Calculated properties

compound; symmetry; system; functional; remark; result
Ca-doped polar orthorhombic ZrO₂ (Pca2₁) with Ca on 3.12% of cation sites and charge-compensating vacancies on 1.56% of O sites; -; on a (111) polar-phase template at +2% epitaxial strain, in its own energetically favored orientation, one Zr₃₁CaO₆₃ quasirandom configuration; HSE06 on r2SCAN+rVV10 geometries; not checked against measurements; "highest filled level relative to the polar Pca21 film's (aligned at the anions) 0.00 eV; lowest empty level relative to the polar Pca21 film's (aligned at the anions) 0.00 eV"
rutile TiO2 with 1 Sn for Ti in 8 formula units; -; (101) film clamped to the lattice of MoO2, space group P1; r2SCAN+rVV10; "not checked against measurements; for one orientation of the dopants"; "effective coordination number of Sn 6; largest displacement of Sn from its ideal site 0.01 Å; largest displacement of O from its ideal site 0.11 Å"
zinc-blende aluminium phosphide; F4̄3m, No. 216; B_P; r2SCAN with HSE06 band edges; -; "transition level above valence band (0/-1) 0.78 eV; transition level below conduction band (0/-1) 1.50 eV; transition level above valence band (-1/-2) 1.46 eV; transition level below conduction band (-1/-2) 0.82 eV"
amorphous InGaZnO4 of low density (5.24 g/cm³); -; "Zn atom (bonded to 4 O; 3.09 Å from the defect) at an O vacancy holding one H (charge +1; as H on metal; the missing O was bonded to 2 Ga and 1 Zn; nearest metals Ga at 1.8 Å, Zn at 2.0 Å, Ga at 2.7 Å, Zn at 3.1 Å and Zn at 3.6 Å)"; LAK on r2SCAN geometries; "such values missed their lab check; a learned potential made the glass"; quadrupole coupling C_Q of ⁶⁷Zn 39.9 MHz
an isolated pair of neutral H and Sr atoms; -; lowest electronic state found, spin-unrestricted; scalar-relativistic r2SCAN; -; "net number of unpaired spins (1.4 Å apart) 1; net number of unpaired spins (1.5 Å apart) 1; net number of unpaired spins (1.6 Å apart) 1"
amorphous TiO₂ with 4.1 OH/nm²; -; "reaction [C2H5O]* + HfCl4 → Cl* + [C2H5O]HfCl3 at a full inhibitor layer of ethanol (bound by EtOH + OH* → C2H5O* + H2O; 4.1 per nm²), less one molecule per cell,, surface cell area 1.46 nm²"; optB88-vdW//r2SCAN+rVV10; "not checked against measurements; one patch of a glass that a learned potential made"; reaction energy (from the separated reactants to the separated products) -0.06 eV
Lu₃BC₃; Cmcm, No. 63; r2SCAN-relaxed structure, a < b < c; r2SCAN + Boltzmann transport with a constant mean free path; "this method missed its lab check; the bands' parts of the mean Hall coefficient nearly cancel, so unequal scattering could change even its sign"; "ordinary weak-field Hall coefficient at 295 K (negative if electron-like) (field along a) -22.5 ×10⁻¹⁰ m³/C; ordinary weak-field Hall coefficient at 295 K (negative if electron-like) (field along b) -19.8 ×10⁻¹⁰ m³/C; ordinary weak-field Hall coefficient at 295 K (negative if electron-like) (field along c) 29.0 ×10⁻¹⁰ m³/C; ordinary weak-field Hall coefficient at 295 K (negative if electron-like) (averaged over directions) -4.45 ×10⁻¹⁰ m³/C"
attack of OH⁻ on Si(OH)₃-CH₂SiH₃ (a cluster representing SiC or SiCO) with Si–C cleavage in water; -; 3 extra explicit H2O, [etchant] = 1 M, associative pathway; PBE0-D3(BJ)/SMD//B3LYP-D4; this method missed its lab check; "Gibbs energy barrier at 25 °C (largest rise from the reactants or any minimum reached first) 103.2 kJ/mol; log10 of the Eyring rate per bond in s⁻¹ (25 °C, 1 mol/L of etchant) -5.3"
otherwise H-covered Si(110); -; reaction Br* + H* → HBr(g) (recombinative desorption) at two bonded surface atoms (Si-Br and Si-H), 1.25 nm² cell; transition-state theory on HSE06-D3(BJ)//r2SCAN+rVV10 with a CCSD(T) cluster correction; "r2SCAN+rVV10 missed its lab check on barriers; the products lie above the transition state; the saddle may be that of another motion"; "log10 of the rate constant of crossing the barrier in s⁻¹ (400 °C) -8.8; log10 of the rate constant of crossing the barrier in s⁻¹ (600 °C) -3.7; log10 of the rate constant of crossing the barrier in s⁻¹ (800 °C) -0.5; log10 of the rate constant of crossing the barrier in s⁻¹ (1000 °C) 1.7"
w-CuBr with a 180° domain wall on (213̄0); -; IDB* wall with one kink per 2.5 unit cells, moving by kink propagation; r2SCAN+rVV10; "not checked against measurements; the cell's two walls may interact"; "wall energy -15.6 mJ/m²; barrier for the whole wall to move one step 41.6 mJ/m²; field that removes the barrier for the whole wall to move at 0 K 17 MV/cm"
interstitial N in the Ru(0001) subsurface; -; N coverage of 1.7 atoms/nm², most favorable site at most 2.15 Å beneath the surface; rev-vdW-DF2; -; "vibrational frequency of N in the fixed host (lowest of three modes) 563 cm⁻¹; vibrational frequency of N in the fixed host (middle of three modes) 565 cm⁻¹; vibrational frequency of N in the fixed host (highest of three modes) 815 cm⁻¹"
gas-phase dissociative ionization e⁻ + GeMe3(dmae) → GeMe2(dmae) + CH3⁺ + 2 e⁻; -; dmae: 2-dimethylaminoethoxo; r2SCAN-D4//ωB97X-D3(BJ); not checked against measurements; thermochemical threshold energy at 0 K 13.16 eV
zinc-blende InAs; F-43m; Zn on In's site, charge -1; GGA-PBEsol; "its small supercell probably lowers the symmetry; the host's gap nearly or wholly closes in this functional"; "on-site force constant of Zn (softest direction) 5.6 eV/Å²; on-site force constant of Zn (intermediate direction) 5.6 eV/Å²; on-site force constant of Zn (stiffest direction) 5.7 eV/Å²"
m-phase ZrO₂ (P21/c) with a cerium content of 6.25% of all cations; -; on a (111) polar-phase template at +3% epitaxial strain, in its own energetically favored orientation, one Zr₃₀Ce₂O₆₄ quasirandom configuration; HSE06 on r2SCAN+rVV10 geometries; not checked against measurements; computed band gap (counting any defect levels) 4.18 eV
monoclinic Hf₀.₅Zr₀.₅O₂ (P21/c) with uncompensated O vacancies on 3.12% of O sites; -; on a (111) polar-phase template at +2% epitaxial strain, in its own energetically favored orientation, one Hf₁₆Zr₁₆O₆₂ quasirandom configuration; r2SCAN+rVV10; not checked against measurements; "shortest edge of the pseudocubic cell 4.948 Å; middle edge of the pseudocubic cell 5.100 Å; longest edge of the pseudocubic cell 5.319 Å"
amorphous Ta₂O₅ with one added Ru atom; -; E_F − E_VBM = E_g/2; r²SCAN; "not checked against measurements; a learned potential made the glass"; most stable charge state 3 e